Calculated properties

[DFT-PBEsol] CdPbSe2 [P63mc, hexagonal], (10-10) slab, t_film = 7.3 Å: γ_surf = 0.2 J m-2
[PET-OMat-S (machine-learned potential)] La2Ni2Ga [Cmmm], (100) surface, 7.9 Å film: γ_surf = 1.0 J m-2
[PET-MAD-S 1.6 (machine-learned potential)] Hf2Mg3 [R-3m, rhombohedral], (11-20) slab, t_film = 11.1 Å: γ_surf = 1.4 J m-2
[mBEEF] RuRh3 [Pm-3m], (111) surface, 8.7 Å film (remark: doubtful: it includes the strain energy of another functional's geometry): γ_surf = 2.2 J m-2
[DFT-r2SCAN] BInN2 [I-42d, tetragonal], (110) slab, t_film = 7.9 Å: γ_surf = 1.2 J m-2
[DFT-HSE06] CSc6Si2 [Fm-3m, cubic], (111) slab, t_film = 10.0 Å (remark: doubtful: it includes the strain energy of another functional's geometry): γ_surf = 1.2 J m-2
[DFT-HSE06] C49-Si2Ti, (110) slab, t_film = 13.6 Å (remark: doubtful: it includes the strain energy of another functional's geometry): γ_surf = 2.0 J m-2
[HSEsol] Ga2MnRh3 [P-3m1, trigonal], (11-20) slab, t_film = 4.2 Å (remark: doubtful: it includes the strain energy of another functional's geometry): γ_surf = 2.2 J m-2
[MACE-MPA-0+D3(BJ) (machine-learned potential)] double perovskite Ba2HoNbO6, (110) slab, t_film = 5.9 Å: γ_surf = 1.5 J m-2
[DFT-r2SCAN] InNTi3 [C2/m, monoclinic], (010) slab, t_film = 4.1 Å: γ_surf = 1.7 J m-2
[r2SCAN+SOC] ZrTiN [C2/m], (001) surface, 14.8 Å film (remark: doubtful: it includes the strain energy of another functional's geometry): γ_surf = 1.8 J m-2
[HISS] Ba2CaO6Ta [C2/m, monoclinic], (010) slab, t_film = 5.9 Å (remark: doubtful: it includes the strain energy of another functional's geometry): γ_surf = 1.0 J m-2
[DFT-HSE06] NiPS [P21/c, monoclinic], (010) slab, t_film = 8.2 Å (remark: doubtful: it includes the strain energy of another functional's geometry): γ_surf = 0.3 J m-2
[PET-OMAD-S (machine-learned potential)] Ta2NbWC4 [P4mm], (110) surface, 8.8 Å film: γ_surf = 1.4 J m-2
[r2SCAN+D3(BJ)-ATM] Ba2Ir3O8 [C2/m, monoclinic], (110) slab, t_film = 16.7 Å (remark: doubtful: it includes the strain energy of another functional's geometry): γ_surf = 0.9 J m-2
[DFT-HSE06] La6NSe3S2 [C2/m], (010) surface, 18.4 Å film (remark: doubtful: it includes the strain energy of another functional's geometry): γ_surf = 0.9 J m-2
[DFT-HSE06] AgPtZr4 [P4/mmm, tetragonal], (101) slab, t_film = 9.5 Å (remark: doubtful: it includes the strain energy of another functional's geometry): γ_surf = 1.9 J m-2
[MACE-MPA-0 (machine-learned potential)] Co5Mo [P-62m, hexagonal], (10-10) slab, t_film = 3.8 Å: γ_surf = 2.7 J m-2
[DFT-r2SCAN] Cs2GeI4 [I4/mmm], (100) surface, 11.6 Å film: γ_surf = 0.1 J m-2
[N12] Cd4ZnTe5 [Cm], (010) surface, 9.0 Å film (remark: doubtful: it includes the strain energy of another functional's geometry): γ_surf = 0.2 J m-2
[DFT-PBEsol] Mg4YPt2 [P42/mnm], (001) surface, 6.7 Å film: γ_surf = 1.2 J m-2
[PET-MAD-S 1.6+D3(BJ) (machine-learned potential)] BaS3 [Aea2, orthorhombic], (100) slab, t_film = 3.4 Å: γ_surf = 0.4 J m-2
[HISS] Bi2Mg2Sr [C2/m, monoclinic], (100) slab, t_film = 9.8 Å (remark: doubtful: it includes the strain energy of another functional's geometry): γ_surf = 0.7 J m-2
[DFT-HSE06] Ba2Cu2Cd2S5 [C2/m], (100) surface, 13.2 Å film: γ_surf = 0.4 J m-2